DFT results

| Compound | Symmetry | Method | N(E) within ~0.2 eV of E_F [states/eV per atom] |
|---|---|---|---|
| BrSbZn2 | P3m1 | rev-vdW-DF2 | 0.160 |